When La2Co7O2S8 (P-4m2) is calculated with r²SCAN, the net moment is 0.00 μB/atom.

We ran r2SCANh on Mg4N2Se (R-3m) and found that its volume is 16.1 Å³/atom.

We ran r²SCAN on HfOS (P4/nmm) and found that its volume is 13.4 Å³/atom.

We ran r²SCAN on ordered MnIn0.25Al0.75 (P4/mmm) and found that its net moment is 0.00 μB/atom.

We ran HSEsol on Na2GeN2 (Ibam) and found that its theoretical band gap is 2.81 eV.

We ran r2SCAN+rVV10 on NiAs-type nickel bismuthide and found that its net moment is 0.00 μB/atom.

We ran r2SCAN+U on Mn3CrO6 (P1) (remark: the magnetic order is undecided) and found that its net moment is 1.50 μB/atom.

We ran r2SCAN+rVV10 on Ba3SnSe3Cl2 (P63/mcm) and found that its net moment is 0.00 μB/atom.